DFT results

RPBE//rev-vdW-DF2 run on SiH(CH3)3(ads) on Br-precovered Mo(110) with an Br areal density of 5.3 × 10^14 cm⁻², 1.12 nm² cell (remark: the same calculation in rev-vdW-DF2 missed its lab check on clean surfaces; the layer rearranges into a higher form than its reference, and a lower one may exist; an adsorbed state may be short-lived; it may split as it lands; it binds differently on the clean surface) finished: adsorption energy penalty vs. the clean surface (positive = weaker binding) = 0.31 eV
rev-vdW-DF2 run on Al(C2H5)3 on Cl-precovered (8.8 nm⁻²) Al-terminated γ-TiAl(110), 1.37 nm² cell (remark: this method missed its lab check on clean surfaces; the surface itself rearranges; the layer rearranges into a lower form than its reference; an adsorbed state may be short-lived; it may split as it lands; the search may have missed a lower arrangement of the layer; may include a further rebuilding of the surface; the layer is metastable; it binds differently on the clean surface) finished: adsorption energy penalty vs. the clean surface (positive = weaker binding) = 0.49 eV
RPBE//rev-vdW-DF2 run on CHOH* on Rh(111) at an acac precoverage of 1.9 nm⁻², 1.57 nm² cell, acac: acetylacetonate (remark: the same calculation in rev-vdW-DF2 missed its lab check on clean surfaces; the clean surface's cell may differ in width) finished: adsorption energy penalty vs. the clean surface (positive = weaker binding) = 0.14 eV
r2SCAN+rVV10//rev-vdW-DF2 run on adsorbed SiH3Cl on the Si-terminated tetragonal-phase MoSi2(112) slab with a preadsorbed C6H6 coverage of 1.8 nm⁻², 1.65 nm² cell (remark: the same calculation in rev-vdW-DF2 missed its lab check on clean surfaces; the clean surface's cell may differ in width) finished: adsorption energy penalty vs. the clean surface (positive = weaker binding) = -0.07 eV
optB88-vdW//rev-vdW-DF2 run on MoO2Cl2 adsorbed on I-precovered (5.9 nm⁻²) Si-terminated Mo3Si(110), 1.35 nm² cell (remark: the same calculation in rev-vdW-DF2 missed its lab check on clean surfaces; it may split as it lands; it binds differently on the clean surface) finished: adsorption energy penalty vs. the clean surface (positive = weaker binding) = 2.21 eV
r2SCAN+rVV10//rev-vdW-DF2 run on SiCl4 adsorption on CoSi(100) terminated by both Co and Si, bearing 1.9 preadsorbed ethylcyclopentadienyl ligands per nm², 1.56 nm² cell (remark: the same calculation in rev-vdW-DF2 missed its lab check on clean surfaces; the slab's lower magnetic state isn't used; the clean surface's cell may differ in width) finished: adsorption energy penalty vs. the clean surface (positive = weaker binding) = 0.14 eV
rev-vdW-DF2 run on CH3OH/Ru(0001) (methylcyclopentadienyl precoverage 1.9 nm⁻²), 1.59 nm² cell (remark: this method missed its lab check on clean surfaces; the clean surface's cell may differ in width) finished: adsorption energy penalty vs. the clean surface (positive = weaker binding) = 0.18 eV
optB88-vdW//rev-vdW-DF2 run on CH2CCH2 adsorbed on Ir(111) already carrying 6.2 CH3C adsorbates per square nanometre, 1.61 nm² cell (remark: the same calculation in rev-vdW-DF2 missed its lab check on clean surfaces; the clean surface's cell may differ in width) finished: adsorption energy penalty vs. the clean surface (positive = weaker binding) = 0.88 eV
rev-vdW-DF2 run on SiH3SiH2SiH2 adsorbed on Ni-terminated δ-Ni2Si(100) (axes b < a < c) precovered with 5.7 CO per nm², 1.05 nm² cell (remark: this method missed its lab check on clean surfaces; the layer rearranges into a higher form than its reference, and a lower one may exist; an adsorbate has partly split) finished: adsorption energy penalty vs. the clean surface (positive = weaker binding) = 2.25 eV
optB88-vdW//rev-vdW-DF2 run on Si3H8 adsorbed on Ni/Si-terminated NiSi(111) precovered with 1.9 dmap per nm², 1.54 nm² cell, dmap: 1-dimethylamino-2-propoxide (remark: the same calculation in rev-vdW-DF2 missed its lab check on clean surfaces; an adsorbed state may be short-lived; it may split as it lands; the layer has a lower arrangement that the search missed; the clean surface's cell may differ in width) finished: adsorption energy penalty vs. the clean surface (positive = weaker binding) = -0.30 eV
rev-vdW-DF2 run on Si2H6 adsorbed on Br-precovered (7.9 nm⁻²) Si-terminated TaSi2(10-12), 1.53 nm² cell (remark: this method missed its lab check on clean surfaces; the surface itself rearranges; it may split as it lands; an adsorbate has partly split; the layer has a lower arrangement that the search missed; may include a further rebuilding of the surface; it binds differently on the clean surface) finished: adsorption energy penalty vs. the clean surface (positive = weaker binding) = 1.10 eV
optB88-vdW//rev-vdW-DF2 run on atomic H adsorbed on Al-terminated RuAl(100) precovered with 1.9 dmbd per nm², 1.61 nm² cell, dmbd: 2,3-dimethylbutadiene (remark: the same calculation in rev-vdW-DF2 missed its lab check on clean surfaces; the clean surface's cell may differ in width) finished: adsorption energy penalty vs. the clean surface (positive = weaker binding) = 0.01 eV